compound & method & remark & result \\
\hline
glassy 61GeO2·39TiO2 & r2SCAN with HSE06's shift & a learned potential made the glass & calculated Tauc gap 4.633 eV; refractive index at 633 nm 1.869 \\
glassy 84.4SiO2·9.2B2O3·6.4Al2O3 & r2SCAN with HSE06's shift & a learned potential made the glass & calculated Tauc gap 7.410 eV; refractive index at 633 nm 1.470 \\
amorphous Hf87Y13 oxide & r2SCAN with HSE06's shift & a learned potential made the glass & calculated Tauc gap 5.485 eV; refractive index at 633 nm 2.095 \\
amorphous Si56B44 oxynitride with 54% N & r2SCAN with HSE06's shift & a learned potential made the glass & calculated Tauc gap 4.993 eV; refractive index at 633 nm 1.784 \\
glassy 36.1Nb2O5·32.7SiO2·31.3TiO2 & r2SCAN with HSE06's shift & a learned potential made the glass & calculated Tauc gap 4.302 eV; refractive index at 633 nm 2.050 \\
glassy Si27Sb10Se63 & r2SCAN with HSE06's shift & a learned potential made the glass; this method failed a lab check: Tauc gap, between like materials & calculated Tauc gap 2.064 eV \\
glassy 58.2SiO2·19ZrO2·16.9MgO·5.8P2O5 & r2SCAN with HSE06's shift & a learned potential made the glass & calculated Tauc gap 5.925 eV; refractive index at 633 nm 1.626 \\
glassy Ge40Te38Se22 & r2SCAN with HSE06's shift & a learned potential made the glass; this method failed a lab check: Tauc gap, between like materials & calculated Tauc gap 0.587 eV \\
glassy 72.6SiO2·20.4Al2O3·7B2O3 & r2SCAN with HSE06's shift & a learned potential made the glass & calculated Tauc gap 6.749 eV; refractive index at 633 nm 1.501 \\
amorphous Si69Y26Al5 oxynitride with 40% N & r2SCAN with HSE06's shift & a learned potential made the glass & calculated Tauc gap 4.767 eV; refractive index at 633 nm 1.865 \\
glassy Ge14Te76Se10 & r2SCAN with HSE06's shift & a learned potential made the glass; this method failed a lab check: Tauc gap, between like materials & calculated Tauc gap 0.702 eV \\
glassy Ge8Sb31Te31Se30 & r2SCAN with HSE06's shift & a learned potential made the glass; this method failed a lab check: Tauc gap, between like materials & calculated Tauc gap 0.950 eV \\
glassy Si0.65Sr0.35O0.522N0.752 & r2SCAN with HSE06's shift & a learned potential made the glass & calculated Tauc gap 4.277 eV; refractive index at 633 nm 1.872 \\
glassy 35.6GeO2·28.9SiO2·24.4TiO2·11.1Ta2O5 & r2SCAN with HSE06's shift & a learned potential made the glass & calculated Tauc gap 4.649 eV; refractive index at 633 nm 1.827 \\
glassy Si44Te56 & r2SCAN with HSE06's shift & a learned potential made the glass; this method failed a lab check: Tauc gap, between like materials & calculated Tauc gap 1.214 eV \\
glassy 52.5HfO2·38.3SiO2·9.3Al2O3 & r2SCAN with HSE06's shift & a learned potential made the glass & calculated Tauc gap 5.853 eV; refractive index at 633 nm 1.813 \\
amorphous As28Se72 & r2SCAN with HSE06's shift & a learned potential made the glass; this method failed a lab check: Tauc gap, between like materials & calculated Tauc gap 1.509 eV \\
glassy 81.7HfO2·7.5Sc2O3·10.8SiO2 & r2SCAN with HSE06's shift & a learned potential made the glass & calculated Tauc gap 5.580 eV; refractive index at 633 nm 2.041 \\
glassy Si0.9Zr0.1O0.494N1.004 & r2SCAN with HSE06's shift & a learned potential made the glass & calculated Tauc gap 3.519 eV; refractive index at 633 nm 1.949 \\
glassy 52.6SiO2·33.1GeO2·7.4Al2O3·6.9B2O3 & r2SCAN with HSE06's shift & a learned potential made the glass & calculated Tauc gap 5.728 eV; refractive index at 633 nm 1.535 \\
glassy As24Te23Se53 & r2SCAN with HSE06's shift & a learned potential made the glass; this method failed a lab check: Tauc gap, between like materials & calculated Tauc gap 1.042 eV \\
amorphous Sn66Al27W7 oxide & r2SCAN with HSE06's shift & a learned potential made the glass & calculated Tauc gap 3.129 eV; refractive index at 633 nm 1.974 \\
glassy 81.9HfO2·14.5ZrO2·3.6Ta2O5 & r2SCAN with HSE06's shift & a learned potential made the glass & calculated Tauc gap 5.234 eV; refractive index at 633 nm 2.127 \\
glassy 44.9Ta2O5·55.1HfO2 & r2SCAN with HSE06's shift & a learned potential made the glass & calculated Tauc gap 4.732 eV; refractive index at 633 nm 2.083 \\